Computed values

According to r²SCAN, the In6IrSr (100) surface (#51) (top layer a half-occupied layer of In, then In) has a work function of 4.27 eV.
At the r²SCAN level, the (10-11) surface of wurtzite BAs (P63mc) (ending in B over As) shows a work function of 5.06 eV.
According to r²SCAN, the Co4MgSc (110) surface (#216) (top layer ScMgCo2, then 2 Co) has a work function of 3.79 eV.
At the r²SCAN+rVV10 level, the BiPd2La2 (100) surface (#127) (top layer a half-occupied layer of Bi, then Pd) shows a work function of 4.11 eV.